Simulation summary

| Compound | System | Method | Remark | Result |
|---|---|---|---|---|
| MgO with a hydroxylated (111) face carrying bridging OH at an areal density of 13.1 nm⁻² | surface Mg atom (bonded to 6 O; 1.1 Å below the surface's top heavy atom; one of 12 alike) | PBEsol ΔSCF on r²SCAN+rVV10 geometries | - | magnesium 2p3/2 core-electron binding energy shift (ΔCEBE) from the same level in the substrate 0.14 eV |
| silanol-terminated SiO2 (α-cristobalite, (101) face) with 4.9 single ≡Si–OH sites per nm² | Mg atom (in C5H5Mg; bonded to 5 C, and to 2 O of the surface) of the adsorbed product of the step O-H* + MgCp2 → O-Mg(C5H5)* + CpH, areal coverage of 0.61 per square nanometer | r²SCAN ΔSCF on r²SCAN+rVV10 geometries | not checked against measurements; the product may have lower forms | core-level Mg 2p3/2 binding-energy shift (relative to Mg bonded to 10 C in gaseous MgCp2) -0.18 eV; initial-state part of the Mg 2p3/2 shift (relative to Mg bonded to 10 C in gaseous MgCp2) 0.12 eV; final-state (screening) part of the Mg 2p3/2 shift (relative to Mg bonded to 10 C in gaseous MgCp2) -0.30 eV |
| clean surface of InGaZnO4 in the amorphous phase | Mg atom (in C5H5Mg; bonded to 3 C, and to 3 O of the surface) of reacted MgCp2 (split into C5H5Mg (on O and Zn) and C5H5 (on In)), areal coverage of 0.86 per square nanometer | HSE06 ΔSCF on r²SCAN+rVV10 geometries | not checked against measurements; one small patch, and a learned potential made the glass; other products may be lower | core-level Mg 2p3/2 binding-energy shift (relative to Mg bonded to 10 C in gaseous MgCp2) -0.50 eV |